First-principles data

La$_{4}$AgTe$_{3}$ (lanthanum silver telluride) (P2/c, #13) / hybrid DFT (HSE06) / calculated band gap E$_{g}$ 0.00 eV
C$_{16}$H$_{13}$N$_{3}$O$_{4}$ (P-1, #2) / r²SCAN+rVV10 / average electron effective mass 29.00 m_e
Ir-Pd-Sn compound IrPdSn$_{2}$ (Pmc2$_{1}$, #26) / DFT (r2SCAN) / electronic DOS at the Fermi energy 0.26 per eV per atom
Sr4RhSn (C2/c) / DFT (r2SCAN) / formation energy from the elements -0.43 eV/atom
Sc-Au-Sn compound Sc$_{6}$Au$_{5}$Sn (Immm, #71), 119Sn Mössbauer spectroscopy / DFT (r2SCAN) / Sn IS vs. CaSnO$_{3}$ or SnO$_{2}$ 1.91 mm/s / tin quadrupole splitting Δ 0.29 mm/s / electric field gradient V$_{zz}$ at Sn -3.50 ×10²¹ V/m² / (V$_{xx}$ − V$_{yy}$)/V$_{zz}$ at the Sn site 0.04
VCr2C (Cmcm) / DFT (r2SCAN) / spectral position of the reflectivity minimum 400 nm / dip reflectivity R$_{dip}$ 53 %
K2BaHgAs2 (Pmc21) / r²SCAN+rVV10 / volume 31.0 A^3/atom
Na2Sr3Cl8 (C2/m) / r²SCAN + spin-orbit coupling / magnitude of the valence-band spin splitting 0.00 meV / k-linear spin-splitting coefficient of the valence band 0.00 eV Å / CB spin splitting 0.00 meV / spin-splitting coefficient α$_{CB}$ 0.00 eV Å
Sr$_{2}$PtZn$_{3}$Ge$_{4}$ (strontium platinum zinc germanide) (P-4m2, #115) / DFT (r2SCAN) / formation energy from the elements -0.49 eV/atom
Mg-Pt-Ag compound Mg$_{3}$PtAg$_{2}$ (P4/mmm, #123) / DFT (r2SCAN) / ε″ (interband, 0.5 eV) 70 / ε″ (interband, 0.75 eV) 49 / ε″ (interband, 1 eV) 23 / ε″ (interband, 1.25 eV) 15 / ε″ (interband, 1.5 eV) 12 / ε″ (interband, 2 eV) 9.2
Pd-Pt-Zn compound PdPt$_{2}$Zn$_{8}$ (Immm, #71) / DFT (r2SCAN) (remark: metallic, and in good metals electrons carry most of the heat) / bulk-to-shear modulus ratio 4.08 / v$_{l}$ 4.06 km s⁻¹ / transverse sound velocity 1.75 km s⁻¹ / v$_{m}$ 1.97 km s⁻¹ / T$_{D}$ 240 K / minimal lattice thermal conductivity (k$_{min}$) 0.70 W m-1 K-1
Mn$_{3}$TeO$_{8}$ (Cmc2$_{1}$, #36) / r²SCAN+U / largest sphere-integrated spin magnetic moment 3.32 μ_B / energy difference E$_{non}$-AM − E$_{AM}$ between the most stable non-altermagnetic and altermagnetic orders -5.5 meV per magnetic atom